N_O point defect close to the interface of amorphous HfO₂ on amorphous In₃GaZn₂O₈, 0.5 Å from interface 1 in a-HfO₂, coordinated by 2 Hf, 1 In and 1 Zn
functional: DFT (r2SCAN)
remark: one site in one model; shallow levels aren't counted; includes a wider rearrangement of the stack; a more oxidized form may be more stable
lowest-formation-energy charge state with the Fermi level at the valence band edge of amorphous In₃GaZn₂O₈: 5 e
equilibrium defect charge in the n-type limit, EF = EC of amorphous In₃GaZn₂O₈: -1 e

oxygen interstitial near the heterointerface of an amorphous Al₂O₃ film on amorphous In₃GaZn₂O₈, interface 2, 1.4 Å into a-Al₂O₃, bonds to 1 Al + 2 O (q = +2) and to 3 Al + 1 In (q = -2)
functional: TASK
remark: one site in one model; shallow levels aren't counted; includes a wider rearrangement of the stack
lowest-formation-energy charge state with the Fermi level at the valence band edge of amorphous In₃GaZn₂O₈: 0.00 e
equilibrium defect charge in the n-type limit, EF = EC of amorphous In₃GaZn₂O₈: -2 e